Simulation summary

PET-OMat-S (machine-learned potential) gives MnFe₂PtNi₁₂ (space group R-3m, No. 166) a mean atomic volume of 11.4 Å^3/atom. PBE0@PBE gives InAlSb₂ (space group R3m, No. 160) (ε_[0001] = -2%, uniaxial) a calculated smallest valence-to-conduction band gap at the same k-point of 1.427 eV. DFT-PBEsol predicts that SiGe (space group Pm, No. 6) has a mean atomic volume of 21.4 Å^3/atom. DFT-PBE predicts that AlVO4 (space group I41/a) (remark: doubtful: it includes the strain energy of another functional's geometry) has an enthalpy of formation of -2.33 eV atom⁻¹. DFT (LDA) predicts that Nb₅MoN₆ (space group P-6m2, No. 187) (under biaxial strain of -1% in the (0001) plane) has a mean atomic volume of 10.0 Å^3/atom. DFT-r2SCAN gives Cs₃RbLi₂In₂Cl₁₂ (space group R3m, No. 160) a unit-cell parameter a of 7.299 Å, a unit-cell parameter c of 36.19 Å, a density ρ of 3.440 g/cc and an average nearest-neighbor distance of 2.755 Å. GW (G0W0@LDA) gives ZrPtSi (space group F-43m) (-0.5% biaxial strain in the (001) plane) a calculated E_gap of 1.61 eV. DFT-r2SCAN gives Pb₂ZrTiO₆ (lead zirconate titanate 50/50) (space group Imm2, No. 44) (shear strain of +2.25% between the [001] and [010] directions) a hole effective mass (harmonic mean over directions) of 0.589 m_e, a strain energy per atom of 0.248 meV/atom and a shear stress component of 0.987 GPa.